Calculated properties

Within DFT (r2SCAN), monoclinic Nb2S5 (P2/m) (at 7.5 GPa) (remark: doubtful: it includes the strain energy of another functional's geometry) is found to have an enthalpy with the I4/mmm phase taken as zero of -510.8 meV atom⁻¹.